Simulation summary

crystal & space group & case & method & result \\
\hline
orthorhombic Sr$_{2}$SnS$_{4}$ & Ama2 & - & DD-RSH-CAM with spin-orbit coupling & computed excess of the least direct gap over the band gap by DD-RSH-CAM 0.00 eV \\
half-Heusler TiNiSb & - & - & r2SCAN meta-GGA & largest atomic moment 0.46 μB; magnetisation 0.00 T; size of the spin polarisation at Fermi level 0.00 %; lead of parallel spins over the best other order -9 meV per magnetic atom \\
MnFeGa2 & Pmmm & double counting: fixed, bands: pbesol, kelvin: 600 & PBEsol+DMFT at 600 K with a fixed double counting & magnetic ions' share of the states at the poorer edge of the gap by DMFT, taken as 0 if there is no gap or a wide band sets it 0.00 %; mean lasting moment of the Mn atoms by DMFT 2.97 μB \\
orthorhombic perovskite BaPbO$_{3}$ & - & - & HSE06 hybrid DFT & computed least direct gap 0.50 eV \\
stannite CuZn$_{2}$GaSe$_{4}$(101) slab & I$\bar{4}$2m & - & r2SCAN meta-GGA & surface energy 0.52 J/m² \\
triclinic CaCu$_{2}$V$_{2}$O$_{8}$ & P$\bar{1}$ & - & r²SCAN+U & volume 12.9 Å³ per atom \\
orthorhombic MgP$_{2}$ & Pna2$_{1}$ & - & AFQMC on cohesion (with the RPA's size correction) & cohesive energy by AFQMC 3.33 eV per atom; share of the cohesive energy that comes from correlation 48 % \\
trigonal Ba$_{2}$InRuO$_{6}$ & P$\bar{3}$m1 & - & r2SCAN meta-GGA & density 6.76 g/cm³; energy above competing phases 29 meV/atom; cohesive energy 5.15 eV/atom \\